Computed values

bare Mo(110) vs. a-SiO2 (4.1 OH/nm²), initial uptake of (2,4-dimethylpentadienyl)(ethylcyclopentadienyl)ruthenium with no inhibitor, precursor at 10 Pa; transition-state theory on rev-vdW-DF2//r²SCAN+rVV10 (no better than guessing on published processes) (remark: this method missed its lab check on sticking probabilities; first steps on ideal surfaces, not a film's selectivity; one patch of a glass that a learned potential made; the limits are for a further step that takes 1 s or no time; the slab has a lower form; this approach missed its lab check on selectivity; uptake on Mo(110) may be too high; uptake on SiO2 is rough); lower limit of log10 of the uptake-rate ratio Mo(110)/SiO2 at 150 °C: 0.1; upper bound for the uptake rate on Mo(110) relative to that on SiO2, as log10, at 150 °C: 9.6